PBEsol on HSE06 geometries run on rock-salt magnesia, Zn(Mg), charge +1, spin 1/2, about D2h symmetry, nucleus: Mg with 6 O at 2.06 to 2.23 Å, 2.23 Å from the atom with the most spin, mean of 2 alike (remark: not a gapped ground state in this method; the isotropic part lacks core polarization) finished: isotropic HFCC of magnesium-25 = 0.57 MHz, axial component b of the ²⁵Mg hyperfine tensor (A∥ = A_iso + 2b) = -0.20 MHz
PBEsol on HSE06 geometries run on wurtzite aluminum nitride, Zr(Al)–Mg(Al) pair, charge +1, spin 1/2, about Cs symmetry, nucleus: Mg with 4 N at 1.99 to 2.18 Å, part of the defect, 2.18 Å from the atom with the most spin (remark: the isotropic part lacks core polarization) finished: isotropic HFCC of magnesium-25 = 3.76 MHz, axial component b of the ²⁵Mg hyperfine tensor (A∥ = A_iso + 2b) = -1.42 MHz
HSE06 run on α-Al2O3 (R-3c), Mg on Al's site next to Zn on Al's site, charge -1, spin 1/2, about C1 symmetry, nucleus: Mg with 6 O at 1.93 to 2.09 Å, part of the defect, 1.98 Å from the atom with the most spin (remark: HSE06, which gave the structure, may spread the hole too far; the isotropic part lacks core polarization) finished: isotropic HFCC of magnesium-25 = 2.24 MHz, axial component b of the ²⁵Mg hyperfine tensor (A∥ = A_iso + 2b) = -0.39 MHz
r2SCAN on HSE06 geometries run on 4H-silicon carbide (#186), Mg(Si)–B(Si) pair, 4H polytype, charge -1, spin 1, on the quasi-cubic site of Si and the quasi-cubic site of Si, about C1 symmetry, nucleus: Mg with 4 C at 2.08 to 2.16 Å, part of the defect, 2.16 Å from the atom with the most spin (remark: the ground state is unsure; the isotropic part lacks core polarization) finished: isotropic HFCC of magnesium-25 = 1.25 MHz, axial component b of the ²⁵Mg hyperfine tensor (A∥ = A_iso + 2b) = 1.65 MHz